DFT results

CsLiMgH$_{4}$ (No. 129) by DFT-r2SCAN -> theoretical band gap 3.0 eV